| Crystal | Space group | System | Method | Remark | Result |
|---|---|---|---|---|---|
| zinc blende ZnSe | F-43m, #216 | As_Zn defect, 1×10²⁰ cm⁻³ of defects in the +1 charge state, neglecting phonon-carrier scattering | PBEsol (partly with r2SCAN force constants) + T-matrix and Boltzmann transport | the same calculation in r2SCAN missed its lab check on dopants that give free carriers; from a small supercell, whose images affect the defect strongly | phonon thermal conductivity at 300 K with the defect's mass mismatch but unchanged force constants 18.1 W/(m K) |
| O-site Cl in amorphous Ga-Zn mixed oxide ([Ga]:[Zn] = 1:1) | - | at the oxygen site bound to gallium at 1.92 and 1.96 Å and to zinc at 2.00 and 2.21 Å prior to defect formation | DD-PBE0 | a learned potential made the glass; not checked against measurements; one site in one model | Fermi level, counted upwards from the conduction band minimum, at which the ion takes two electrons and parts into a neutral O vacancy and a distant ion (charge +1) 0.25 eV |
| α-cristobalite SiO2(101) with 4.9 single silanols per nm² | - | C atom (in a molecule with no bond to the surface; bonded to 3 H and N; one of 2 alike) of intact adsorbed SiH3(NMe2), coverage 0.61 per nm² | HSE06 ΔSCF on r2SCAN+rVV10 geometries | its lab check passed, but had no case like this | C 1s core ionization energy (relative to the vacuum level of the surface with no adsorbate, calibrated using one experimental peak) 291.51 eV |
| interstitial H in amorphous Ga-Zn oxide (Ga:Zn = 1:2) | - | mean over samples, Fermi level at the conduction band minimum, against ½H2 | DFT (r2SCAN) | a learned potential made the glass; the activation energy is too high, to judge by measurements | E_f + Em (lowest formation energy, long-range migration barrier), q = +1 0.38 eV |
| Ru(CO)3 adsorbate on the Al/Ru-terminated RuAl(110) facet | - | - | RPBE//rev-vdW-DF2 | the same calculation in rev-vdW-DF2 missed its lab check | energy of formation from Ru(s), CH4(g), H2O(g) and H2(g) 4.80 eV |
| solution-phase equilibrium [Mg(C3H3O4)(H2O)4]⁺ ⇄ [Mg(C3H2O4)(H2O)4] + H⁺ (solvent: water) | - | ligand, in any protonation state: malonate | LC-ωPBE-D3(BJ)/SMD//B3LYP-D4 with no outer waters and a literature proton hydration energy | the same calculation in ωB97M-V/SMD missed its lab check; the method's mean absolute error on like measurements is 4.1 log units | pK_a at 25 °C 3.1 |
| alpha-alumina | R-3c, #167 | Ca_Al-Si_Al associate, charge +1, spin 1/2, about C1 symmetry, nucleus: Al with 6 O at 1.80 to 2.18 Å, 2.18 Å from the atom with the most spin | DD-PBE0 on HSE06 geometries | - | ²⁷Al CQ -6.88 MHz; Voronoi atomic spin population ρ -0.008 electrons |
| SiCl on Si-terminated TaSi2(10-12) with 11.8 preadsorbed Si atoms per nm² | - | cell cross-section 1.53 nm^2 | RPBE//rev-vdW-DF2 | the same calculation in rev-vdW-DF2 missed its lab check on clean surfaces; the surface itself rearranges; the layer rearranges into a higher form than its reference, and a lower one may exist | energy of formation from SiH4(g), HCl(g) and H2(g) -0.93 eV; ΔΔE_ads vs. clean surface (positive = weaker binding) 0.14 eV |
| sphalerite-type ZnS(110), clean surface | - | etch step *Zn + *SH + HBr(g) → *Zn-Br + H2S(g) (HBr turning SH into H2S; once the site has reacted with 1 HBr), 1.22 nm^2 surface supercell | transition-state theory on rev-vdW-DF2//r2SCAN+rVV10 | not checked against measurements; a higher saddle may lie on the way; a lower path may exist; the barrier may be largely the molecule's release from another site; the saddle may be that of another motion | log10 of the gas-surface reaction rate per open site in s⁻¹ at 1 Torr and 25 °C, gas phase as the initial state -2.9; log10 of the gas-surface reaction rate per open site in s⁻¹ at 1 Torr and 250 °C, gas phase as the initial state -0.3; log10 of the gas-surface reaction rate per open site in s⁻¹ at 1 Torr and 600 °C, gas phase as the initial state 1.2; log10 k (k in s⁻¹) at 25 °C, starting from the adsorbed state -2.3; log10 k (k in s⁻¹) at 250 °C, starting from the adsorbed state 4.5; log10 k (k in s⁻¹) at 600 °C, starting from the adsorbed state 8.1 |
| tetragonal Hf0.5Zr0.5O2:Ga,P (P42/nmc, 9.38% Ga and 9.38% P relative to all cations) | - | zero stress, one Hf13Zr13Ga3P3O64 special quasirandom structure (SQS) | r2SCAN+rVV10 | the tetragonal cell is distorted, and is tetragonal only on average | effective coordination number of phosphorus 4.0; average length of bonds to P 1.557 Å; effective coordination number of oxygen 2.8; average length of bonds to O 1.998 Å |
| dissociation of adsorbed HBr into adsorbed Br and H on Hf/N-terminated HfN(100) | - | - | harmonic transition-state theory on optB88-vdW//rev-vdW-DF2 | the same calculation in rev-vdW-DF2 missed its lab check on barriers; probably too high; no saddle, as the path falls straight to the products; a reactant or product has no intact minimum | log10(k_rev/s⁻¹) at 300 °C, per site at unit coverages -8.6 |
| attack of two HF molecules in water that cleaves the Si–O bond of Si(OSiH3)(OH)2-OH (a molecular model of SiO2) | - | 1 M pre-complexed etchant, +3 explicit H2O, associative route | r2SCAN-D4/SMD//B3LYP-D4 | this method missed its lab check; the change with temperature is unreliable | decadic logarithm of the Eyring–Polanyi rate per bond in s⁻¹ at 80 °C with the pre-formed etchant complex at 1 mol dm⁻³ 3.5 |
| CH3CHOH coadsorbed with acac on Mo(110) (acac preadsorbed at 2.3 nm⁻²) | - | 1.75 nm² cell, acac: acetylacetonate | r2SCAN+rVV10//rev-vdW-DF2 | the same calculation in rev-vdW-DF2 missed its lab check on clean surfaces; the layer has a lower arrangement that the search missed; the clean surface's cell may differ in width | ΔΔE_ads vs. clean surface (positive = weaker binding) 0.25 eV |
| monoclinic HfO2 | P21/c | La on Hf's site next to W on Hf's site, charge 0, spin 1/2, about C1 symmetry, nucleus: W with 7 O at 1.92 to 2.23 Å, part of the defect and with the most spin | PBEsol on HSE06 geometries | transition-metal guests' couplings missed their lab check; much of the isotropic part may be the PAW potential's error; the PAW potential made test molecules' isotropic parts too large; the orbital term is left out, and may be large; the isotropic part lacks core polarization | isotropic component of the ¹⁸³W hyperfine interaction -114 MHz |
| amorphous In-Ga-O with In:Ga = 1:5 | - | O atom (bonded to 1 In and 3 Ga; to 1 In and 2 Ga without the defect; 3.06 Å from the defect) at an O vacancy (charge +2; the missing O was bonded to 3 Ga; nearest metals Ga at 2.1 Å, Ga at 2.3 Å, Ga at 2.7 Å, Ga at 2.7 Å and Ga at 3.8 Å) | LAK on r2SCAN geometries | such values missed their lab check; a learned potential made the glass; the sign means little, as η is near 1 | C_Q (e²qQ/h) of ¹⁷O -2.15 MHz |
| abstraction Al(C2H5)3(g) + CF3(g) → Al(C2H4)(C2H5)2(g) + CHF3(g) | - | - | CCSD(T)//ωB97X-D3(BJ) | - | enthalpy of reaction at 298 K -84.6 kJ mol⁻¹ |
| Cu_Sc substitutional defect at the Al3Sc(111)/Ti(0001) coincidence-lattice interface | - | area per solute 0.87 nm², surface cell ratio 1:4, relative rotation 0°, residual Ti strain -1.6% / -1.6% | RPBE | the same calculation in r2SCAN missed its lab check; an idealized interface, with no sites tried inside the Ti; the conductor would break within itself first | change in ideal work of separation per segregant atom, Rice-Wang thermodynamic model, segregant on the Al3Sc fracture surface (negative if embrittling) 0.69 eV |
| HfSiO4 | I41/amd | B on Si's site, net spin 2 μB at charge +1 and 1 μB at charge 0 | HISS | the same atoms are lower as another defect; the carrier changes its orbital on the way; such barriers missed their lab check, and real ones can be far lower | Eb (Marcus), hole capture, q = 0 0.02 eV |
| one C atom replacing Si in the vicinity of the SiO2/4H-SiC(11-20) interface | - | mixed C/O coordination (1 C, 3 O), 2.0 Å inside a-SiO2 from interface 2 | HISS | one site in one model; shallow levels aren't counted; includes a wider rearrangement of the stack; its depth differs with its charge | stable charge state at the VBM of 4H-SiC 1 e; most stable charge state when EF lies at the CBM of 4H-SiC -2 e |
| Si0.5Ge0.5(100)-(2×1) surface, each dimer atom capped by one F | - | etch step (*Si)SiF3 + F2(g) → *SiF + SiF4(g) (F2 breaking the last Si-Si back bond; once the site has reacted with 2 F2), Si site starting with three Si–F bonds (1.56, 1.59, 1.60 Å) and one Si–Si bond (2.34 Å), 1.22 nm² periodic cell | RPBE//r2SCAN+rVV10 | not checked against measurements; one random arrangement of the alloy | ΔE_ads before reaction (negative if bound) 0.19 eV |
| cadmium-doped GaAlAs2 (P-4m2) containing 3.4×10²⁰ cm⁻³ of substitutional Cd_Al (3.12% of that sublattice) | - | ordered alloy supercell, periodic charge-neutral doping, pristine r2SCAN lattice constants | DFT (r2SCAN) | not checked against measurements | spin-orbit-induced change in the band-filling energy Ev − EF of the undoped host at equivalent rigid-band hole doping 0.074 eV |
| post-reactive complex for In(CH3)3 + BBr3 → In(CH3)2Br + BBr2CH3 (ligand exchange, gas phase) | - | S = 0 | r2SCAN-D4//ωB97X-D3(BJ) | not checked against measurements | enthalpy change from the free reactants at 298 K -178.4 kJ mol⁻¹ |
| monoclinic ZrO2(010) between TiN(001) electrodes with 5.5 more O per nm² | - | O atom (bonded to 3 Zr at 2.09 to 2.11 Å; 2.8 Å from the defect's centre; 4.7 Å into the monoclinic ZrO2(010) from the electrode's outer plane) at interstitial O (4.3 Å into the monoclinic ZrO2(010) from the electrode's outer plane) in a stack | LAK ΔSCF on r2SCAN geometries | atoms' shifts narrowly missed their lab check; one small model of the interface; includes a wider rearrangement of the stack; the shift's zero is unsure by a few tenths of an eV | O 1s CLS vs. the average BE 3–5.5 Å from the metal in defect-free m-ZrO2(010) -0.26 eV |
| an extra Si atom in amorphous Ta2N | - | relaxed from the largest voids, mean over sites | PBEsol on r2SCAN geometries | the same calculation in r2SCAN missed its lab check; a learned potential made the glass; the glass settled further at some sites; an estimate, as the glass settled further at some sites; single hops understate the barrier to diffusion | saddle-point energy of the lowest-barrier hop relative to bulk Si 1.56 eV |